Simulation summary

PBEsol on HSE06 geometries gives an O vacancy with added H (charge -1; 1.6 Å into the amorphous HfO2 from the interface; nearest its centre are H at 0.0 Å, Hf at 2.0 Å and Hf at 2.0 Å) in a stack of amorphous HfO2 on amorphous SiO2 (remark: atoms' shifts narrowly missed their lab check; one small model of the interface; includes a wider rearrangement of the stack; atoms move off their sites) a defect-induced initial-state O 1s core-level shift for one atom 3.7 Å from the defect center of -0.50 eV and a defect-induced initial-state O 1s core-level shift for one atom 3.9 Å from the defect center of -0.42 eV.
PBEsol on HSE06 geometries gives an O dangling bond (backed by one Si) (charge 0; spin moment 1 μB; 0.7 Å into the amorphous SiO2 from the interface; nearest its centre are O at 0.0 Å, Si at 1.6 Å and O at 3.1 Å) in a stack of model 2 of the SiO2/Si(111) interface (remark: atoms' shifts narrowly missed their lab check; one small model of the interface; not converged with the cell's size) a defect-induced initial-state O 1s core-level shift for one atom 0.0 Å from the defect center of -1.86 eV, a defect-induced initial-state Si 2p core-level shift for one atom 1.6 Å from the defect center of -0.75 eV, a defect-induced initial-state O 1s core-level shift for one atom 3.1 Å from the defect center of -0.63 eV, a defect-induced initial-state Si 2p core-level shift for one atom 3.1 Å from the defect center of 0.08 eV, a defect-induced initial-state O 1s core-level shift for one atom 3.3 Å from the defect center of -0.07 eV and a defect-induced initial-state Si 2p binding-energy shift averaged over 2 atoms 3.4 Å from the defect center of -0.03 eV.
PBEsol on HSE06 geometries gives an O vacancy with 2 Al in place of 2 Hf beside it (charge 0; 1.1 Å into the amorphous HfO2 from the interface; nearest its centre are O at 1.0 Å, Al at 1.4 Å and O at 1.4 Å) in a stack of amorphous In3GaZn2O8 capped with amorphous HfO2 (remark: atoms' shifts narrowly missed their lab check; one small model of the interface; includes a wider rearrangement of the stack; atoms move off their sites) a defect-induced initial-state O 1s core-level shift for one atom 1.0 Å from the defect center of -0.74 eV, a defect-induced initial-state O 1s core-level shift for one atom 1.4 Å from the defect center of -0.12 eV, a defect-induced initial-state O 1s binding-energy shift averaged over 2 atoms 2.7 Å from the defect center of 0.03 eV, a defect-induced initial-state Zn 2p core-level shift for one atom 2.8 Å from the defect center of -0.61 eV, a defect-induced initial-state O 1s core-level shift for one atom 2.8 Å from the defect center of -0.18 eV and a defect-induced O 1s XPS binding energy shift in the initial-state approximation for the one atom of the lower-valued of 2 types located 3.0 Å from the center of the defect of -0.38 eV.
PBEsol on HSE06 geometries gives an O vacancy (charge +2; 5.9 Å into the orthorhombic Hf0.5Zr0.5O2 from the interface; nearest its centre are O at 2.2 Å, Zr at 2.3 Å and Hf at 2.3 Å) in a stack of interface model of orthorhombic Hf0.5Zr0.5O2(100) on a-SiO2 (remark: atoms' shifts narrowly missed their lab check; one small model of the interface; the alloy is an ordered stand-in) a defect-induced initial-state O 1s core-level shift for one atom 3.4 Å from the defect center of 0.28 eV, a defect-induced initial-state Hf 4f core-level shift for one atom 3.4 Å from the defect center of 0.28 eV and a defect-induced initial-state O 1s core-level shift for one atom 3.5 Å from the defect center of 0.27 eV.